Simulation summary

According to HSE06 on r²SCAN geometries, Be on In's site at the P core of the Lomer edge dislocation in InP [F-43m] (Burgers vector 1/2⟨110⟩, line along ⟨110⟩, glide plane (001), core structure: 5/7 ring, one defect per 16.7 Å of line) (remark: not checked against measurements; the crystal between the cell's cores is strongly sheared) has a most stable charge state at the dislocation core with the Fermi level at mid-gap of -1 e and a most stable charge state in the bulk with the Fermi level at mid-gap of -1 e. According to HSE06 on r²SCAN geometries, interstitial Ru at the perfect 60° dislocation in Si (elemental silicon) [Fd-3m, no. 227] (Burgers vector 1/2⟨110⟩, line along ⟨110⟩, glide plane (111), core structure: glide set, with a 5/7 ring and its core atoms paired along the line, one defect per 15.4 Å of line) (remark: not checked against measurements) has a most stable charge state at the dislocation core with the Fermi level at mid-gap of 0.00 e, a most stable charge state in the bulk with the Fermi level at mid-gap of 0.00 e, an ε(+1/0) − E_VBM in the bulk of 0.12 eV and an ε(0/-1) − E_VBM in the bulk of 1.14 eV. At the HSE06 on r²SCAN geometries level, a single interstitial Ni atom in a-GeSe (EF at midgap) (remark: not checked against measurements; a learned potential made the glass) shows a preferred charge state of 0.00 e. According to r²SCAN, a single interstitial Ir atom in a-HfAl2O5 (EF at midgap) (remark: not checked against measurements; a learned potential made the glass) has a preferred charge state of 1 e. At the HSE06 on r²SCAN geometries level, N dopant on the Ge lattice site at the Shockley partial with 90° between its line and Burgers vector in Ge (germanium) [Fd-3m, no. 227] (Burgers vector 1/6⟨112⟩, line along ⟨110⟩, glide plane (111), core structure: glide set, with the double-period reconstruction, one defect per 16.1 Å of line) (remark: not checked against measurements; an electronic state is unsure) shows a most stable charge state at the dislocation core with the Fermi level at mid-gap of -1 e, a most stable charge state in the bulk with the Fermi level at mid-gap of -1 e, a (+1/-1) transition level above the bulk valence band maximum for the defect at the dislocation core of 0.22 eV, an ε(+1/0) − E_VBM in the bulk of 0.34 eV and an ε(0/-1) − E_VBM in the bulk of 0.36 eV. At the HSE06 on r²SCAN geometries level, an interstitial W atom in organosilicate glass (SiCOH) with one methyl per three Si atoms (EF at midgap) (remark: not checked against measurements; the glass is a bond-switching model; a higher charge may be more stable; no lower charge was tried) shows a preferred charge state of 0.00 e. According to r²SCAN+rVV10 on r²SCAN geometries, a single interstitial Rh atom in a-ZnSnO3 (EF at midgap) (remark: not checked against measurements; a learned potential made the glass) has a preferred charge state of 3 e. According to r²SCAN+rVV10 on r²SCAN geometries, one excess Y atom in organosilicate low-k dielectric (SiCOH) with 1/4 of bridges as CH2 (EF at midgap) (remark: not checked against measurements; the glass is a bond-switching model) has a preferred charge state of 1 e. According to r²SCAN+rVV10 on r²SCAN geometries, a single interstitial Sr atom in a-Ta2O5 (EF at midgap) (remark: not checked against measurements; a learned potential made the glass) has a preferred charge state of 2 e. According to r²SCAN+rVV10 on r²SCAN geometries, an interstitial Mn atom in amorphous hydrogenated silicon nitride, a-SiN:H, containing 20 at.% H (EF at midgap) (remark: not checked against measurements; the glass is a bond-switching model; no lower charge was tried; the guest binds to a flaw of the glass in some cells) has a preferred charge state of 0.00 e. According to DD-PBE0 on r²SCAN geometries, interstitial Ni in borosilicate glass at 4 B : 15 Si (EF at midgap) (remark: not checked against measurements; the glass is a bond-switching model) has a preferred charge state of 1 e. At the PBEsol on r²SCAN geometries level, amorphous SiBCN with 8% H and one added Sn atom (EF at midgap) (remark: not checked against measurements; the glass is a bond-switching model; no lower charge was tried; the guest binds to a flaw of the glass in some cells; this method may prefer other sites) shows a preferred charge state of 0.00 e. At the r²SCAN level, a single interstitial La atom in a-Nb2O5 (EF at midgap) (remark: not checked against measurements; a learned potential made the glass) shows a preferred charge state of 3 e. At the PBEsol on r²SCAN geometries level, an interstitial Cr atom in amorphous hydrogenated silicon nitride, a-SiN:H, containing 20 at.% H (EF at midgap) (remark: not checked against measurements; the glass is a bond-switching model; no lower charge was tried; the guest binds to a flaw of the glass in some cells) shows a preferred charge state of 0.00 e. At the HSE06 on r²SCAN geometries level, a single interstitial Fe atom in a-Al2O3 (EF at midgap) (remark: not checked against measurements; a learned potential made the glass) shows a preferred charge state of 2 e. According to HSE06 on r²SCAN geometries, a single interstitial Ir atom in a-GeSe (EF at midgap) (remark: not checked against measurements; a learned potential made the glass) has a preferred charge state of 1 e. According to r²SCAN+rVV10 on r²SCAN geometries, a single interstitial Zn atom in a-Na2Si2O5 (EF at midgap) (remark: not checked against measurements; a learned potential made the glass) has a preferred charge state of 2 e. At the HSE06 on r²SCAN geometries level, Ni on Al's site at the threading screw (c-type) dislocation in AlN [P63mc] (Burgers vector [0001], line along [0001], lowest core structure found, one defect per 10.0 Å of line) (remark: not checked against measurements) shows a most stable charge state at the dislocation core with the Fermi level at mid-gap of -1 e, a most stable charge state in the bulk with the Fermi level at mid-gap of -1 e, a (+1/0) transition level above the bulk valence band maximum for the defect at the dislocation core of 1.87 eV, a (0/-1) transition level above the bulk valence band maximum for the defect at the dislocation core of 2.79 eV, an ε(+1/0) − E_VBM in the bulk of 0.16 eV and an ε(0/-1) − E_VBM in the bulk of 2.21 eV. According to DD-PBE0 on r²SCAN geometries, a single interstitial Sn atom in a-Si4O5N2 (EF at midgap) (remark: not checked against measurements; a learned potential made the glass; no lower charge was tried) has a preferred charge state of 0.00 e. At the r²SCAN+rVV10 on r²SCAN geometries level, an extra Ni atom in amorphous La2Hf2O7 (Fermi level at mid-gap) (remark: not checked against measurements; a learned potential made the glass) shows a preferred charge state of 1 e. According to PBEsol on r²SCAN geometries, a single interstitial Sr atom in a-La2O3 (EF at midgap) (remark: not checked against measurements; a learned potential made the glass; this method may prefer other sites) has a preferred charge state of 2 e. According to DD-PBE0 on r²SCAN geometries, an extra gold atom in fluorosilicate glass (SiOF) with F content of 7% (EF at midgap) (remark: not checked against measurements; the glass is a bond-switching model) has a preferred charge state of 1 e. At the HSE06 on r²SCAN geometries level, B substituting for Si at the C-core vacancy-type Frank partial dislocation in SiC (carborundum) [P63mc, no. 186] (polytype 4H, Burgers vector b = 1/4[0001], line sense ⟨11-20⟩, fault lying in (0001), best core structure located, defects 12.3 Å apart along the core) (remark: not checked against measurements) shows a most stable charge state at the dislocation core with the Fermi level at mid-gap of 0.00 e, a most stable charge state in the bulk with the Fermi level at mid-gap of -1 e, a (+1/0) transition level above the bulk valence band maximum for the defect at the dislocation core of 1.46 eV, a (0/-1) transition level above the bulk valence band maximum for the defect at the dislocation core of 2.10 eV and an ε(0/-1) − E_VBM in the bulk of 0.15 eV. According to HSE06 on r²SCAN geometries, Li interstitial at the perfect screw (0°) dislocation in GaAs (gallium(III) arsenide) [F-43m, no. 216] (Burgers vector 1/2⟨110⟩, line along ⟨110⟩, core structure: glide set, reconstructed with a double period, one defect per 16.0 Å of line) (remark: not checked against measurements) has a most stable charge state at the dislocation core with the Fermi level at mid-gap of 0.00 e, a most stable charge state in the bulk with the Fermi level at mid-gap of 1 e, a (+1/0) transition level above the bulk valence band maximum for the defect at the dislocation core of 0.62 eV and a (0/-1) transition level above the bulk valence band maximum for the defect at the dislocation core of 0.78 eV.